## ordered Ba0.5Sr0.5Pt4B (P6/mmm), neutral point defect Ba_{i}, pure-element reservoirs, 36-atom supercell
DFT-r2SCAN results
remark: doubtful: a label or description may not fit the structure that was computed
formation energy E_f: 4.19 eV

## ZrW2CrMo2N6 (P312)
DFT-r2SCAN results
computed VBM–CBM gap: 0.00 eV

## Mg2RhCoSb2 (C2/c)
DFT-r2SCAN results
electronic density of states near the Fermi level (within about 0.4 eV): 0.439 states/eV per atom
spin polarisation near the Fermi level: 4.44 %
largest local spin magnetic moment μ_spin: 1.189 μ_B

## ZrV2Te6, point defect Bi_{Te} (next to 2 V and 1 Zr) in a sheet, 1/18 substitution
DFT-r2SCAN results
substitution energy: 1.18 eV